{"formula": "InGaZnO4 in a low-density amorphous state at 4.75 g/cm³", "case": "In atom (bonded to 6 O; 3.09 Å from the defect) at interstitial H (charge +1; as a hydroxyl; nearest metals Zn at 2.3 Å, Zn at 2.4 Å, In at 2.6 Å, Zn at 2.7 Å and Ga at 2.9 Å)", "xc": "LAK on r2SCAN geometries", "remark": "such values missed their lab check, which had only other elements; a learned potential made the glass", "indium-115 quadrupolar coupling C_Q [MHz]": 137}
{"formula": "amorphous In2O3", "case": "In atom (bonded to 4 O; 3.71 Å from the defect) at interstitial H (charge -1; as H on metal; nearest metals In at 1.8 Å, In at 2.0 Å, In at 3.1 Å, In at 3.4 Å and In at 3.4 Å)", "xc": "LAK on r2SCAN geometries", "remark": "such values missed their lab check, which had only other elements; a learned potential made the glass; usually not the lowest form at this charge; includes a lasting rearrangement of the glass", "indium-115 quadrupolar coupling C_Q [MHz]": 124}
{"formula": "amorphous In-Ga-Zn-O (In:Ga:Zn = 3:1:2)", "case": "In atom (bonded to 5 O; 3.78 Å from the defect) at an O vacancy (charge +2; the missing O was bonded to 3 In; nearest metals In at 2.1 Å, In at 2.2 Å, In at 2.6 Å, In at 2.7 Å and Zn at 3.6 Å)", "xc": "LAK on r2SCAN geometries", "remark": "such values missed their lab check, which had only other elements; a learned potential made the glass; the sign means little, as η is near 1", "indium-115 quadrupolar coupling C_Q [MHz]": -82}
{"formula": "amorphous In-Ga oxide (In:Ga = 2:1)", "case": "In atom (bonded to 4 O; to 5 O without the defect; 3.05 Å from the defect) at interstitial H (charge -1; as a hydroxyl; nearest metals Ga at 2.4 Å, In at 2.5 Å, Ga at 2.6 Å, In at 2.6 Å and In at 2.7 Å)", "xc": "r2SCAN", "remark": "such values missed their lab check, which had only other elements; a learned potential made the glass; metals trap two of the electrons, and in HSE06 such forms are almost never as stable as charge +1", "indium-115 quadrupolar coupling C_Q [MHz]": -183, "electric-field-gradient (EFG) asymmetry η": 0.77}